First-principles data

1. the gas-phase dissociative electron attachment e⁻ + Ru(Me-amd)(CO)2 → Ru(Me-amd)(CO)⁻ + CO, Me-amd: N,N'-dimethylacetamidinato: ωB97M-V//ωB97X-D3(BJ) (remark: not checked against measurements) 0 K thermochemical limit for the reaction 1.21 eV
2. reaction CHClBr2(g) + e⁻ → CHClBr⁻(g) + Br(g): ωB97M-V//ωB97X-D3(BJ) (remark: not checked against measurements) 0 K thermochemical limit for the reaction 0.93 eV
3. gas-phase dissociative electron attachment e⁻ + HNMe2 → NMe2 + H⁻, parent molecule: dimethylamine: B2GP-PLYP-D3(BJ)//ωB97X-D3(BJ) (remark: not checked against measurements) 0 K thermochemical limit for the reaction 3.36 eV
4. polar dissociation of an isolated IrFCl2 molecule to IrCl2⁺ and F⁻ by electron impact: r2SCAN-D4//ωB97X-D3(BJ) (remark: not checked against measurements) 0 K thermochemical limit for the reaction 9.89 eV
5. polar dissociation of an isolated GaH3(NH3) molecule to GaH2(NH3)⁺ and H⁻ by electron impact: CCSD(T)//ωB97X-D3(BJ) (remark: not checked against measurements) 0 K thermochemical limit for the reaction 8.43 eV
6. the gas-phase dissociative ionization e⁻ + VO2Br → VO2 + Br⁺ + 2 e⁻: PBE0-D3(BJ)//ωB97X-D3(BJ) (remark: not checked against measurements) 0 K thermochemical limit for the reaction 15.30 eV
7. electron-induced ion-pair dissociation of gaseous CH2FCHF2 into CH2F⁺ and CHF2⁻, parent molecule: 1,1,2-trifluoroethane: r2SCAN-D4//ωB97X-D3(BJ) (remark: not checked against measurements) 0 K thermochemical limit for the reaction 12.41 eV
8. the gas-phase dissociative ionization e⁻ + IrClBr2 → IrClBr⁺ + Br + 2 e⁻: B2GP-PLYP-D3(BJ)//ωB97X-D3(BJ) (remark: not checked against measurements; a ground state's spin is unsure) 0 K thermochemical limit for the reaction 11.82 eV
9. dissociative electron ionization of gaseous La(SiH3)3 to SiH3, rearranged La(SiH3)2⁺ and 2e⁻: PBE0-D3(BJ)//ωB97X-D3(BJ) (remark: not checked against measurements) 0 K thermochemical limit for the reaction 7.57 eV
10. electron-impact dissociative attachment of MoCl4I gas forming MoCl3I and Cl⁻: B2GP-PLYP-D3(BJ)//ωB97X-D3(BJ) (remark: not checked against measurements) 0 K thermochemical limit for the reaction -1.40 eV
11. gas-phase dissociative ionization e⁻ + CuCp(N2) → CuCp + N2⁺ + 2 e⁻: r2SCAN-D4//ωB97X-D3(BJ) (remark: not checked against measurements) 0 K thermochemical limit for the reaction 17.17 eV
12. dissociative electron ionisation of an isolated Mo(CO)3(PF3) molecule into Mo(CO)3⁺, neutral PF3 and 2 outgoing electrons: r2SCAN-D4//ωB97X-D3(BJ) (remark: not checked against measurements) 0 K thermochemical limit for the reaction 9.68 eV
13. AlCl2⁺ formation from gas-phase AlCl2Br (e⁻ + AlCl2Br → AlCl2⁺ + Br + 2e⁻): ωB97M-V//ωB97X-D3(BJ) (remark: not checked against measurements) 0 K thermochemical limit for the reaction 11.97 eV
14. the gas-phase ion-pair formation e⁻ + NiCl2(NCMe) → NiCl2⁻ + MeCN⁺ + e⁻, NCMe: acetonitrile: ωB97M-V//ωB97X-D3(BJ) (remark: not checked against measurements) 0 K thermochemical limit for the reaction 9.81 eV
15. the gas-phase dissociative ionization e⁻ + Si(SiMe3)F2 → Si(SiMe3)F⁺ + F + 2 e⁻: CCSD(T)//ωB97X-D3(BJ) (remark: not checked against measurements) 0 K thermochemical limit for the reaction 12.95 eV
16. gas-phase dissociative ionization e⁻ + HfCp2H2 → HfCpH2⁺ + Cp + 2 e⁻: r2SCAN-D4//ωB97X-D3(BJ) (remark: not checked against measurements) 0 K thermochemical limit for the reaction 11.12 eV
17. the gas-phase dissociative ionization e⁻ + WBr2 → WBr⁺ + Br + 2 e⁻: r2SCAN-D4//ωB97X-D3(BJ) (remark: not checked against measurements) 0 K thermochemical limit for the reaction 11.80 eV
18. OH⁺ + TiCl(OH)2 + 2e⁻ fragmentation channel of gas-phase TiCl(OH)3 under electron impact: B2GP-PLYP-D3(BJ)//ωB97X-D3(BJ) (remark: not checked against measurements) 0 K thermochemical limit for the reaction 17.42 eV
19. gas-phase dissociative electron attachment e⁻ + Ni(CO)3(thf) → Ni(CO)2(thf)⁻ (as loosely held pieces) + CO, thf: tetrahydrofuran: PBE0-D3(BJ)//ωB97X-D3(BJ) (remark: not checked against measurements; the double hybrid and the other functionals disagree) 0 K thermochemical limit for the reaction 0.84 eV
20. gas-phase dissociative electron attachment e⁻ + PHEt → PEt + H⁻: r2SCAN-D4//ωB97X-D3(BJ) (remark: not checked against measurements) 0 K thermochemical limit for the reaction 2.49 eV
21. gas-phase dissociative electron attachment e⁻ + TiMeCl3 → TiMeCl2 + Cl⁻: PBE0-D3(BJ)//ωB97X-D3(BJ) (remark: not checked against measurements) 0 K thermochemical limit for the reaction 0.64 eV
22. reaction ZnCl(NSi2H6)(g) + e⁻ → Zn(NSi2H6)⁻(g) + Cl(g): ωB97M-V//ωB97X-D3(BJ) (remark: not checked against measurements) 0 K thermochemical limit for the reaction 2.42 eV
23. polar dissociation of an isolated SnBrI molecule to SnBr⁺ and I⁻ by electron impact: CCSD(T)//ωB97X-D3(BJ) (remark: not checked against measurements) 0 K thermochemical limit for the reaction 6.77 eV
24. the gas-phase dissociative electron attachment e⁻ + Ru(MeCp)H → Ru(MeCp)⁻ + H: ωB97M-V//ωB97X-D3(BJ) (remark: not checked against measurements; a ground state's spin is unsure) 0 K thermochemical limit for the reaction 2.84 eV
25. appearance of O⁺ from gaseous YO(OH) under electron impact (co-products: Y(OH) + 2 e⁻): B2GP-PLYP-D3(BJ)//ωB97X-D3(BJ) (remark: not checked against measurements) 0 K thermochemical limit for the reaction 19.74 eV
26. gas-phase reaction e + ReBr → Re⁺ + Br + 2e: CCSD(T)//ωB97X-D3(BJ) (remark: not checked against measurements; a ground state's spin is unsure) 0 K thermochemical limit for the reaction 10.22 eV
27. the gas-phase ion-pair formation e⁻ + AuMe(N2) → AuMe⁻ + N2⁺ + e⁻: ωB97M-V//ωB97X-D3(BJ) (remark: not checked against measurements; unsure, as CCSD(T) disagrees) 0 K thermochemical limit for the reaction 15.99 eV
28. electron-impact dissociative attachment of MoO2HCl gas forming MoO2Cl and H⁻: B2GP-PLYP-D3(BJ)//ωB97X-D3(BJ) (remark: not checked against measurements) 0 K thermochemical limit for the reaction 2.48 eV
29. OH⁺ + CoF2 + 2e⁻ fragmentation channel of gas-phase CoF2(OH) under electron impact: CCSD(T)//ωB97X-D3(BJ) (remark: not checked against measurements) 0 K thermochemical limit for the reaction 15.17 eV
30. GaF(OH)⁺ formation from gas-phase GaF2(OH) (e⁻ + GaF2(OH) → GaF(OH)⁺ + F + 2e⁻): CCSD(T)//ωB97X-D3(BJ) (remark: not checked against measurements) 0 K thermochemical limit for the reaction 13.81 eV
31. gas-phase dissociative ionization e⁻ + Mo(CO)2(PMe3) → Mo(CO)(PMe3) + CO⁺ + 2 e⁻: r2SCAN-D4//ωB97X-D3(BJ) (remark: not checked against measurements) 0 K thermochemical limit for the reaction 16.67 eV
32. the gas-phase dissociative ionization e⁻ + AsH2Br → AsHBr⁺ + H + 2 e⁻: CCSD(T)//ωB97X-D3(BJ) (remark: not checked against measurements) 0 K thermochemical limit for the reaction 11.66 eV